cyclo[CH(SiCl)CHCHCHCH] adsorbed on Ni/Si-terminated NiSi(111) / rev-vdW-DF2 / shortest bond from adsorbate Si to surface Ni: 2.25 Å / shortest bond from adsorbate Si to surface Si: 2.39 Å / shortest bond from adsorbate C to surface Si: 1.92 Å / shortest bond from adsorbate C to surface Ni: 2.09 Å / Cl-Si bond length within the adsorbate: 2.09 Å / Si-C bond length within the adsorbate: 1.93 Å
Ni-terminated δ-Ni2Si(100) (axes b < a < c) with adsorbed cyclo[CH(SiCl2)CHCHCHCH] / rev-vdW-DF2 / shortest bond from adsorbate Si to surface Ni: 2.24 Å / shortest bond from adsorbate Si to surface Si: 2.92 Å / shortest bond from adsorbate Cl to surface Ni: 2.30 Å / shortest bond from adsorbate C to surface Ni: 2.06 Å / longest Cl-Si bond length within the adsorbate: 2.23 Å / Si-C bond length within the adsorbate: 1.91 Å